Computed values

optB88-vdW//rev-vdW-DF2 predicts that the reaction MoCl5* + SiI3* → MoCl4* + SiClI3* on Mo/Si-terminated tetragonal MoSi2(110) (remark: this method puts whole depositions too far uphill) has a reaction energy at infinite separation of the adsorbed species of -0.06 eV.
rev-vdW-DF2 predicts that the decomposition of surface-bound SiCl4 to surface-bound SiCl3 and Cl on Si-terminated Mo3Si(110) bearing an Cl precoverage of 4.4 per nm² (1.35 nm² cell) (remark: not checked against measurements) has a reaction energy at infinite separation of the adsorbed species of -1.33 eV.
r2SCAN+rVV10 gives the reaction O-H* + O-In(OH)2* → (O)2In(OH)* + H2O (condensation; following O-H* + InMe3 → O-InMe2* + CH4 and then O-InMe2* + H2O → O-InMe(OH)* + CH4 and then O-InMe(OH)* + H2O → O-In(OH)2* + CH4; the grafted In is bonded to one O and one OH of the surface) on amorphous SiO2 with 4.1 OH per nm² (1.45 nm² cell) (remark: not checked against measurements; one patch of a glass that a learned potential made) an energy of reaction including desorption of the gaseous product of 1.00 eV, a reaction energy to the separated products, at the best site found of 0.89 eV, a ΔE_rxn to the adsorbed products, prior to product desorption of 0.05 eV and a desorption energy E_des of the gaseous product of 0.95 eV.
r2SCAN+rVV10//rev-vdW-DF2 predicts that the reaction SiFI2* → SiI2* + F* on Si-terminated HfSi(210) (axes b < c < a) (remark: not checked against measurements) has a reaction energy at infinite separation of the adsorbed species of -0.14 eV.
r2SCAN+rVV10//rev-vdW-DF2 predicts that CH3N(CH)CHCH(a) → CH3NCH(a) + C2H2(a), CoSi2(110), Co/Si termination (remark: not checked against measurements) has a reaction energy at infinite separation of the adsorbed species of -0.46 eV.
RPBE//rev-vdW-DF2 gives the reaction CH3OH* → CH2OH* + H* on Rh(111) precovered with 3.0 PF3 per nm² (1.01 nm² cell) (remark: not checked against measurements) a reaction energy at infinite separation of the adsorbed species of 0.14 eV.
rev-vdW-DF2 on r2SCAN+rVV10 geometries gives the reaction Si-O + H2 → Si-H + H-O of one molecule with one Si-O bond in amorphous Al2SiO5 (at one 1.61 Å bond picked for a low product, with the attacked Si bonded to 4 O, and the leaving O to 1 Si and 1 Al at an angle of 113° to the bond) (remark: the same calculation in r2SCAN+rVV10 missed its lab check on reaction energies; a learned potential made the glass; other bonds change too; the search is unsure in glasses with a metal) an E(product) − E(empty glass) − E(free molecule) of 0.61 eV.
r2SCAN on r2SCAN+rVV10 geometries gives the reaction Si-O + HBr → Si-Br + H-O of one molecule with one Si-O bond in borophosphosilicate glass with three B and two P to 14 Si (modelled as Si28B6P4O75) (lowest found in a search over such bonds) (remark: the same calculation in r2SCAN+rVV10 missed its lab check on reaction energies; the glass is a bond-switching model) an E(product) − E(empty glass) − E(free molecule) of 0.15 eV.
optB88-vdW//rev-vdW-DF2 gives the reaction CH2C(O)CCHCHC* + O* → CHC(O)CCHCHC* + OH* on Pt(111) (remark: not checked against measurements) a reaction energy at infinite separation of the adsorbed species of -0.08 eV.
HSE06-D3(BJ)//r2SCAN+rVV10 predicts that the etch step (*Si)SiI3 + I2(g) → *SiI + SiI4(g) (I2 breaking the last Si-Si back bond; once the site has reacted with 2 HI) on hydrogen-terminated silicon (111) with one Si-H bond per top-layer atom (1.15 nm² cell) (remark: not checked against measurements; may include the relief of strain in an etched pit; other bonds change too) has an energy of reaction for infinitely separated reactants and products of -1.38 eV, a reaction energy from separated reactants to adsorbed products of -1.84 eV and a desorption energy of the gas-phase product of 0.46 eV.
optB88-vdW//rev-vdW-DF2 gives Si3H8* + Cl* → SiH3SiH2SiH2* + HCl* on Ti5Si3(0001) (Si/Ti termination) (remark: not checked against measurements; the program warned about an electronic state; an adsorbate has partly split) a reaction energy at infinite separation of the adsorbed species of 1.96 eV.
rev-vdW-DF2 predicts that the reaction AlH2(N(CH3)2)* → AlH(N(CH3)2)* + H* on Al/Cu-terminated θ-CuAl2(101) (remark: this method puts whole depositions too far uphill) has a reaction energy at infinite separation of the adsorbed species of 0.01 eV.
RPBE//rev-vdW-DF2 gives the reaction Ti(CH3)(NH2)Cp2* → Ti(NH2)Cp2* + CH3* on N/Ti-terminated TiN(100) (remark: this method puts whole depositions too far uphill) a reaction energy at infinite separation of the adsorbed species of 0.29 eV.
rev-vdW-DF2 predicts that the reaction Ni(Cp)* + H* → Ni* + CpH* on Al-terminated NiAl(100) (remark: this method puts whole depositions too far uphill) has a reaction energy at infinite separation of the adsorbed species of 0.09 eV.
optB88-vdW//rev-vdW-DF2 predicts that CH3OH* dissociation to CH2OH* + H* on O/Ir(111) with 9.7 O atoms/nm² (1.03 nm² cell) (remark: not checked against measurements; the layer rearranges into a higher form than its reference, and a lower one may exist; the search may have missed a lower arrangement of the layer) has a reaction energy at infinite separation of the adsorbed species of 0.73 eV.
rev-vdW-DF2 on r2SCAN+rVV10 geometries predicts that the reaction Al-O + H2 → Al-H + H-O of one molecule with one Al-O bond in Al3O3N with an amorphous structure (at one 1.74 Å bond picked for a low transition state, with the attacked Al bonded to 3 O and 1 N, and the leaving O to 3 Al at angles of 117° and 126° to the bond) (remark: the same calculation in r2SCAN+rVV10 missed its lab check on reaction energies; a learned potential made the glass; other bonds change too; the search is unsure in glasses with a metal; the attacked bond doesn't fully break) has an E(product) − E(empty glass) − E(free molecule) of 1.14 eV.